Simulation summary

crystal & space group & system & method & formation energy E_f [eV] \\
\hline
W3Mo2N5 & Cm & neutral W vacancy (site 3 of 3), 30-atom cell, from the pure elements & r2SCAN & -2.32 \\